{"formula": "Co", "sg": "P63/mmc", "case": "randomly placed interstitial O atoms, 6.2 per 100 lattice sites, begun with parallel moments", "xc": "LDA on PBEsol geometries", "DOS at EF [states/(eV atom)]": 0.98}
{"formula": "near-interfacial V_O in an amorphous Al₂O₃/InGaZnO₄ bilayer, both layers amorphous", "case": "distance to interface 2 = 3.1 Å, in a-Al₂O₃, Al coordination number 3, EF − E_VBM(a-InGaZnO₄) = 0, μ from the O₂ molecule", "xc": "HISS", "remark": "one site in one model; not converged with the cell's size; a lower structure may be missing; not checked against measurements", "formation energy (q = +2) [eV]": -3.00}
{"formula": "aqueous cleavage of the Ge-Si bond of Ge(OSiH3)3-SiH3 (a cluster model of SiGe under its native oxide) by F⁻", "case": "with 3 extra explicit water molecules and 1 M etchant, via an associative route", "xc": "ωB97M-V/SMD//B3LYP-D4", "remark": "this method missed its lab check; no saddle was found, so a constrained structure stands in for it", "electronic energy of the first transition state (Ge-F bond formation) relative to the separated reactants [kJ/mol]": -35.6}
{"formula": "V_O+NH near the interface of amorphous HfO₂ on amorphous In₂O₃", "case": "in the amorphous HfO₂, 0.0 Å away from interface 1", "xc": "TASK", "remark": "one site in one model; a metastable level in HSE06; the glass itself may hold the carrier; the passivant doesn't stay bonded at the defect; includes a wider rearrangement of the stack; its depth differs with its charge; the same calculation in HSE06 missed its lab check", "(+3/+2) charge transition level above the VBM of amorphous In₂O₃ [eV]": 1.36}
{"formula": "indium zinc oxide (amorphous, 1 In per 2 Zn)", "case": "Zn atom (bonded to 5 O; 2.45 Å from the defect) at interstitial H (charge -1; as a hydroxyl; nearest metals Zn at 2.4 Å, Zn at 2.5 Å, In at 2.6 Å, In at 2.6 Å and In at 2.8 Å)", "xc": "HSE06 on r²SCAN geometries", "remark": "such values missed their lab check; a learned potential made the glass; it may ionize in a larger cell; metals trap two of the electrons, and in HSE06 such forms are almost never as stable as charge +1; includes a lasting rearrangement of the glass", "⁶⁷Zn quadrupolar coupling constant C_Q [MHz]": -13.5}
{"formula": "clean TiN(100)", "case": "tricarbonyl(trimethylenemethane)ruthenium adsorbed on a full inhibitor layer of butyltrihydroxysilane (bound by Si(nBu)(OH)3 → SiC4H11O3* + ½ H2; 5.6 per nm²), less one molecule per cell,, lateral cell area 1.78 nm², under 10 Pa of gas", "xc": "transition-state theory on optB88-vdW//r²SCAN+rVV10", "remark": "not checked against measurements; with estimated vibrations", "base-10 logarithm of the equilibrium fractional coverage of the intact adsorbate at 250 °C, without reactions": -6.3}
{"formula": "rhombohedral ZnInGaO₄", "sg": "R3m, No. 160", "case": "Ge dopant on a Ga site (GeGa), ordered structure, +1 charge state, defect concentration 1×10²⁰ cm⁻³, electron-phonon scattering neglected", "xc": "HSE06 (partly with r²SCAN force constants) + T-matrix and Boltzmann transport", "remark": "the same calculation in r2SCAN missed its lab check on dopants that give free carriers; the defect's scattering is probably a little low; the real, disordered material conducts heat much less well", "phonon thermal conductivity normal to the c-axis at room temperature [W/m·K]": 27.7, "κL ∥ c at room temperature [W/m·K]": 19.3}
{"formula": "Ge4Se3S", "sg": "P-1", "case": "Cl on S's site, an ordered alloy, in the growth that favours it most, with chemical potentials relative to the elements of -1.44 eV for Cl and -0.6 eV for S", "xc": "r²SCAN+rVV10 with HSE06 band edges + a hydrogenic model with r²SCAN's band mass", "remark": "not checked against measurements", "E_f(q = 0, EF = E_VBM) [eV]": 1.56}